{"compound": "hydrogen-free silicon oxycarbide glass with 9 atomic percent carbon (simulated as Si₄₂C₁₀O₆₄)", "system": "reaction Si-C + CH3OH → Si-OCH3 + H-C of one molecule with one Si-C bond, one representative site: d(Si–C) = 1.93 Å, attacked Si neighbors 2 O + 2 C, leaving C neighbors 4 Si, ∠Si–C–Si = 109°, 113°, 117° from this bond", "method": "r2SCAN on r2SCAN+rVV10 geometries", "remark": "not checked against measurements; the glass is a bond-switching model; other bonds change too", "insertion energy of the intact molecule from the gas phase to a site beside the bond in the empty glass [eV]": -0.49}
{"compound": "amorphous Ga-Zn-O with Ga:Zn = 1:5", "system": "O atom (bonded to 1 Ga and 3 Zn; 3.83 Å from the defect) at interstitial H (charge -1; as a hydroxyl; nearest metals Ga at 2.4 Å, Zn at 2.4 Å, Zn at 2.8 Å, Zn at 3.0 Å and Zn at 3.1 Å)", "method": "r2SCAN meta-GGA", "remark": "such values missed their lab check; a learned potential made the glass; metals trap two of the electrons, and in HSE06 such forms are almost never as stable as charge +1; includes a lasting rearrangement of the glass; the sign means little, as η is near 1", "NQCC C_Q for ¹⁷O [MHz]": 3.43, "η (EFG)": 0.95}
{"compound": "bare amorphous Al2O3", "system": "C atom (in C5H7O2; bonded to O and 2 C; one of 2 alike) of reacted acetylacetone (enol) (split into C5H7O2 (on Al) and H (on O)), coverage 0.90 per nm²", "method": "r2SCAN ΔSCF on r2SCAN+rVV10 geometries", "remark": "one small patch, and a learned potential made the glass; other products may be lower; less sure, as electrons probably drifted into a level that the hole pulls down", "C 1s binding energy (referenced to the vacuum level of the adsorbate-free surface, calibrated to one measured line) [eV]": 293.33}
{"compound": "amorphous In-Ga-Zn oxide (In:Ga:Zn = 5:1:6)", "system": "Zn atom (bonded to 4 O; to 5 O without the defect; 3.73 Å from the defect) at interstitial H (charge +1; as a hydroxyl; nearest metals In at 2.6 Å, In at 2.7 Å, In at 2.7 Å, Zn at 2.9 Å and Ga at 2.9 Å)", "method": "r2SCAN meta-GGA", "remark": "such values missed their lab check; a learned potential made the glass; includes a lasting rearrangement of the glass", "⁶⁷Zn NQCC (C_Q) [MHz]": 24.1, "η (EFG)": 0.69}
{"compound": "α-cristobalite SiO₂(101) slab bearing 4.9 single silanols (≡Si-OH) per square nanometer of surface", "system": "band of the bend of OH bonded to Hf (one mode per cell) at the reacting site after the step Hf-O-H* + ZnEt2 → Hf-O-ZnEt* + C2H6 (earlier: HfCl4 binds at O-H and loses Cl as HCl, then H2O replaces the grafted group's Cl with OH, releasing HCl (three times)), lateral cell size 1.6 nm²", "method": "r2SCAN+rVV10", "remark": "such values missed their lab check in r2SCAN+rVV10; the product may have lower forms; less sure, as it couples to atoms that were held", "harmonic wavenumber [cm^-1]": 486}
{"compound": "amorphous In-Zn-O with In:Zn = 1:5", "system": "metal with a share of the trapped electrons at an O vacancy holding one H (charge -1; with two electrons trapped on metals)", "method": "r2SCAN meta-GGA", "remark": "such values missed their lab check; a learned potential made the glass; most sites may ionize in a larger cell; some sites include a lasting rearrangement of the glass; most sites are probably less stable than at charge +1", "zinc-67 quadrupolar coupling magnitude C_Q averaged across 22 sites where the atom is zinc [MHz]": 23.4, "minimum magnitude of the ⁶⁷Zn quadrupolar coupling constant C_Q over 22 sites where that atom is Zn [MHz]": 10.5, "maximum magnitude of the ⁶⁷Zn quadrupolar coupling constant C_Q over 22 sites where that atom is Zn [MHz]": 44.4, "site-to-site variation in the absolute ⁶⁷Zn quadrupole coupling constant C_Q (1σ, 22 zinc sites) [MHz]": 10.9, "mean absolute value of C_Q(Zn-67) over the 4 sites bonded to 2 O [MHz]": 40.2, "magnitude of the ⁶⁷Zn quadrupole coupling constant C_Q (e²qQ/h), mean of 4 sites bonded to 2 O and 1 H [MHz]": 26.7}
{"compound": "amorphous In-Zn-O with In:Zn = 5:1", "system": "In atom (with a share of the trapped electrons; neighbours O at 2.10, 2.13, 2.17 and 2.22 Å; nearest metal Zn at 2.98 Å; 1.97 Å from the defect) at an O vacancy (charge 0; the missing O was bonded to 3 In and 1 Zn; nearest metals In at 2.0 Å, In at 2.2 Å, In at 2.5 Å, Zn at 3.3 Å and In at 3.5 Å)", "method": "LAK on r2SCAN geometries", "remark": "such values missed their lab check, which had only other elements; a learned potential made the glass; it may ionize in a larger cell", "QCC C_Q for In-115 [MHz]": 179, "η (EFG)": 0.17}
{"compound": "(0001)-oriented β-Si₃N₄ with 6.0 NH₂ and 6.0 NH surface species per nm²", "system": "band of the wag of CH2 bonded to C and N (mixed with the umbrella of CH3 bonded to C; 2 modes per cell) at the reacting site before the step N-Hf(NH2)(NEtMe)2* + NH3 → N-Hf(NH2)2(NEtMe)* + HNEtMe (earlier: Hf(NEtMe)4 binds at N-H and loses NEtMe as HNEtMe, then NH3 replaces the grafted group's NEtMe with NH2, releasing HNEtMe), lateral cell size 1.5 nm²", "method": "rev-vdW-DF2", "remark": "such values missed their lab check in r2SCAN+rVV10", "mean harmonic wavenumber weighted by IR intensity [cm^-1]": 1348}
{"compound": "low-density amorphous InGaZnO₄ (4.75 g/cm³)", "system": "O atom (of those within 4 Å) whose 1s level changes most at an O vacancy (charge +2)", "method": "r2SCAN ΔSCF", "remark": "not checked against measurements; a learned potential made the glass; without the cell's charged background, about 0.2 eV higher per unit of positive charge; some sites aren't minima in HSE06; some sites include a lasting rearrangement of the glass", "O 1s core-level shift (CLS) averaged over 36 sites and referenced to the mean O binding energy in the defect-free film [eV]": 0.51, "O 1s core-level shift (CLS) from the mean O 1s BE of the defect-free film, minimum across 36 sites [eV]": -0.29, "maximum ΔEB(O 1s) over 36 sites, referenced to the mean for O in the defect-free film [eV]": 1.13, "site-averaged oxygen 1s core-electron binding energy shift (ΔCEBE) for the 5 sites bonded to 2 indium and 1 gallium atoms, relative to the oxygen mean in the defect-free film [eV]": 0.25}
{"compound": "MoN (molybdenum nitride)", "space_group": "#62", "system": "point defect Cd_{Mo}", "method": "PBEsol on r2SCAN geometries", "remark": "not checked against measurements; the perfect host can distort, which makes this less sure", "dissolution energy of Cd with elemental bulk Cd and Mo as reference states [eV]": 3.39}
{"compound": "O interstitial near the amorphous ZrO₂/amorphous Al₂O₃ interface", "system": "3.2 Å deep in the amorphous ZrO₂ measured from interface #2, number of bonds: 2 to O for charge +2 e, 3 to Zr for charge -2 e", "method": "HSE06 hybrid DFT", "remark": "one site in one model; shallow levels aren't counted; its depth differs with its charge", "lowest-formation-energy charge state with the Fermi level at the valence band edge of amorphous ZrO₂ [e]": 2, "stable charge state with the Fermi level at the conduction band minimum of a-ZrO₂ [e]": -2}
{"compound": "wurtzite GaN", "space_group": "P63mc", "system": "Fe on Ga's site next to interstitial H, net spin 5 μB at charge +1 and 4 μB at charge 0, in a metastable form at charge 0", "method": "DD-r2SCAN", "E(+/0) - E_VBM [eV]": 1.81, "donor ionization energy (+/0) [eV]": 1.88}
{"compound": "bare θ-TaN(0001), ending in Ta", "system": "N atom (in C4H12NSi; bonded to 2 C and Si, and to Ta of the surface) of reacted SiMe2(NMe2)2 (split into C4H12NSi (on Ta) and C2H6N (on Ta)), 1.12 nm⁻² coverage", "method": "RPBE ΔSCF on r2SCAN+rVV10 geometries", "remark": "its lab check passed, but had no case like this; the surface is metastable, as it has a lower form; other products may be lower", "N 1s binding energy (referenced to the Fermi level, calibrated to one measured line) [eV]": 399.07, "XPS chemical shift of N 1s from the substrate component [eV]": 1.05}
{"compound": "cyclo[CCCHCHCH]* → CHCHCHCC* on Al-terminated Ni₂Al₃(101̄1)", "method": "harmonic transition-state theory on optB88-vdW//rev-vdW-DF2", "remark": "the same calculation in rev-vdW-DF2 missed its lab check on barriers", "log10 of the forward rate coefficient in s⁻¹ at 200 °C": -7.1, "log10 of the forward rate coefficient in s⁻¹ at 300 °C": -3.5, "log10 of the forward rate coefficient in s⁻¹ at 400 °C": -1.0, "log₁₀ of the backward rate constant kb (s⁻¹) at 300 °C": 0.7}
{"compound": "reaction Ru(CH2CHCHCH2)(PhEt)* → Ru(CH2CHCHCH)(PhEt)* + H* on Ru(10-15) precovered with 1.2 PhEt per nm²", "system": "1.69 nm² cell, PhEt: ethylbenzene", "method": "rev-vdW-DF2", "remark": "this method missed its lab check on clean surfaces' barriers; it binds differently on the clean surface", "ETS(covered) − ETS(clean), both relative to the gas phase [eV]": -0.71}
{"compound": "Ge-I", "system": "nearest-neighbor Al_{Ge}–Ga_{Ge} pair, net magnetization 1 μB (q = -1), 0 μB (q = -2)", "method": "DD-r2SCAN", "remark": "the pair isn't bound at some charges; such values missed their lab check", "1D effective phonon energy ħΩ, charge -1, -1/-2 CCD [meV]": 11, "lattice relaxation energy in charge state -2, starting from the relaxed structure of charge state -1 [eV]": 0.13, "Huang-Rhys parameter for charge state -2, from the relaxed geometry of charge state -1": 6.8, "1D effective phonon energy ħΩ, charge -2, -1/-2 CCD [meV]": 19, "emission bandwidth at 0 K for electron capture by a center of charge -1 [eV]": 0.14}
{"compound": "Ge–O bond breaking by HF(aq) in the oxide of SiGe modeled as a Ge(OH)₃-OSiH₃ cluster", "system": "1 M etchant, no further explicit water, associative path", "method": "r2SCAN-D4/SMD//B3LYP-D4", "remark": "this method missed its lab check", "reactant-complex free energy at 25 °C, referenced to the free reactants [kJ/mol]": 3.0, "G_rel of the Ge–F bond-forming, H-transfer transition state TS1 (25 °C, zero at separated reactants) [kJ/mol]": 58.5, "Gibbs free energy of the first intermediate (adduct) relative to the separated reactants at 25 °C [kJ/mol]": -17.0, "G(TS2) − G(separated reactants) for H transfer at 25 °C [kJ/mol]": 54.9, "Gibbs free energy change from the separated reactants to the second intermediate, an adduct, at 25 °C [kJ/mol]": 3.1, "G(TS3, Ge-O breaking) − ΣG(isolated reactants) at 25 °C [kJ/mol]": 4.2}
{"compound": "4H-SiC", "system": "nearest-neighbor O_{C}–Sc_{Si} pair, 4H polytype, charge 0, spin 1/2, on the hexagonal site of C and the quasi-cubic site of Si, about C1 symmetry, nucleus: Sc with 1 O at 2.05 Å and 3 C at 2.11 to 2.15 Å, part of the defect, 3.05 Å from the atom with the most spin", "method": "HSE06 hybrid DFT", "remark": "not checked against measurements", "nuclear quadrupole coupling constant of ⁴⁵Sc [MHz]": 14.0, "quadrupole asymmetry parameter": 0.30}
{"compound": "reaction [Y(H₂O)₈]³⁺ + C₂H₆O₇P₂²⁻ ⇌ [Y(C₂H₆O₇P₂)(H₂O)₇]⁺ + H₂O in aqueous solution", "system": "ligand, in any protonation state: 1-hydroxyethane-1,1-diphosphonate", "method": "ωB97M-V/SMD//B3LYP-D4 with no outer waters", "remark": "this method missed its lab check; the method's mean absolute error on like measurements is 9.3 log units", "log stability constant (log₁₀ K) at 25 °C": 14.9, "standard Gibbs free energy of reaction at 25 °C [kJ/mol]": -85.2}
{"compound": "amorphous In-Ga-O with In:Ga = 1:2", "system": "O atom (bonded to 1 In and 2 Ga at 1.83 to 2.36 Å), melt-quench model no. 3, without defects", "method": "LAK on r2SCAN geometries", "remark": "such values missed their lab check; a learned potential made the glass", "NQCC C_Q for ¹⁷O [MHz]": 4.89}
{"compound": "outward hopping of F atoms at the stepped (211) facet of Rh", "system": "most weakly bound atom of a 5.6 atoms/nm² F adlayer (4 per cell), the rest remaining adsorbed, from its most stable site at a depth of 2.15–4.3 Å to its most stable subsurface site within 2.15 Å of the surface", "method": "r2SCAN+rVV10 on rescaled rev-vdW-DF2 geometries", "remark": "not checked against measurements; the slab may have a lower magnetic state; the saddle leads to a state with a displaced host atom; not the effective barrier, as the route passes a lower minimum that would trap the atom", "saddle-point energy relative to the initial site, ZPE not included [eV]": 0.27}
{"compound": "2H-WSe₂", "system": "nearest-neighbor P_{Se}–Re_{W} pair, 2H polytype, at the measured lattice, charge 0, Cs symmetry, local vibrational mode: the 2nd highest of 3", "method": "DFT (PBEsol)", "harmonic wavenumber [cm^-1]": 327}
{"compound": "single Ru adatom on hydroxylated monoclinic HfO2(-111), with 2.3 terminal OH and 2.3 bridging OH per nm²", "system": "no chemical reaction with the support", "method": "r2SCAN+rVV10", "remark": "this method missed its lab check; the intact adatom is only metastable", "binding energy relative to the free atom (positive = bound) [eV]": 2.72}
{"compound": "amorphous indium gallium zinc oxide with an atomic ratio of In:Ga:Zn = 2:1:3", "system": "O atom (neighbours Zn at 2.00 Å (which has 4 O), In at 2.05 Å (5 O), In at 2.13 Å (6 O), Zn at 2.18 Å (5 O)), melt-quench model no. 6, without defects", "method": "r2SCAN ΔSCF", "remark": "not checked against measurements; a learned potential made the glass", "ΔBE(O 1s) relative to the O mean in the defect-free film [eV]": -0.29}
{"compound": "Si dangling bond with two Si and one O back bonds near the interface of Si(001) with an Al₂O₃/SiO₂ stack", "system": "0.5 Å into the Si from interface 1, the upper (001) face of Si against SiO2, total charge 0, reaction: Si• + H2 → Si-H + H", "method": "LC-ωPBE", "remark": "one path at one site in one model; the released atom ends up bonded, not free; the same calculation in HSE06 missed its lab check", "ETS − EIS [eV]": 0.85, "ETS − EFS [eV]": 0.68, "reaction energy, ΔE [eV]": 0.17}
{"compound": "CdTe (F-43m) with In on 3.12% of the Cd sites (4.5×10²⁰ cm⁻³)", "system": "periodic array of neutral dopants, at the undoped r2SCAN+rVV10 lattice, no spin-orbit coupling", "method": "r2SCAN meta-GGA", "remark": "not checked against measurements; its carriers are neither clearly free nor bound; the conduction band edge is ill-defined", "energy shift upon doping of the lowest majority-spin level of the split conduction band minimum [eV]": -0.179, "spectral weight of the lowest-energy component of the split conduction band edge Ec for majority-spin electrons [%]": 81, "2nd-lowest majority-spin CBM sublevel shift (doped minus undoped) [eV]": 0.434, "spectral weight of the second-lowest CBM-derived level (majority spin) [%]": 18}
{"compound": "hydroxylated (0001) surface of hexagonal La₂O₃ with 10.0 OH groups per square nanometer", "system": "band of the antisymmetric Si-C stretch of CH3 bonded to Si (mixed with the rock of CH3 bonded to Si; 2 modes per cell) at the reacting site after the step O-H* + SiMe3(NMe2) → O-SiMe3* + HNMe2, lateral cell size 1.2 nm²", "method": "rev-vdW-DF2", "remark": "such values missed their lab check in r2SCAN+rVV10; one of several forms of this termination; the product may have lower forms", "mean harmonic wavenumber weighted by IR intensity [cm^-1]": 652}
{"compound": "Pd", "space_group": "#225", "system": "under [100] uniaxial tensile stress", "method": "r2SCAN meta-GGA", "remark": "a lower, probably false magnetic state was set aside", "true tensile stress σ at ε = 1% [GPa]": 0.68, "true tensile stress σ at ε = 2.5% [GPa]": 1.77, "true tensile stress σ at ε = 5% [GPa]": 3.55}
{"compound": "non-crystalline In₂O₃", "system": "In atom (bonded to 5 O at 2.09 to 2.22 Å), melt-quench model no. 5, without defects", "method": "LAK on r2SCAN geometries", "remark": "such values missed their lab check, which had only other elements; a learned potential made the glass", "QCC C_Q for In-115 [MHz]": -154}
{"compound": "6-layer MoS₂ film, AbA–CaC–BcB–CaC–AbA–BcB stacked from the bottom", "system": "stacking listed bottom to top, anions in uppercase", "method": "optB86b-vdW", "remark": "not checked against measurements", "in-plane lattice parameter a constrained to the monolayer value [Å]": 3.161, "potential step ΔV (upper minus lower vacuum) [mV]": -59.5, "2D electric polarization along the upward surface normal [pC/m]": -0.527}
{"compound": "(1̄11) facet of HfF₄", "system": "reaction HfCl4* → Hf vacancy + HfCl4(g) at a top Hf atom (originally bonded to 6 F), lateral cell area of 1.78 nm²", "method": "rev-vdW-DF2//r2SCAN+rVV10", "remark": "not checked against measurements; a state may be metastable", "etch product desorption energy [eV]": 1.43}
{"compound": "amorphous Ga-Zn-O with Ga:Zn = 1:2", "system": "O atom (bonded to 2 Ga and 1 Zn; 3.25 Å from the defect) at interstitial H (charge -1; as a hydroxyl; nearest metals Zn at 2.5 Å, Ga at 2.5 Å, Zn at 2.6 Å, Ga at 2.7 Å and Zn at 2.8 Å)", "method": "LAK on r2SCAN geometries", "remark": "such values missed their lab check; a learned potential made the glass; it may ionize in a larger cell; metals trap two of the electrons, and in HSE06 such forms are almost never as stable as charge +1", "NQCC C_Q for ¹⁷O [MHz]": 3.92}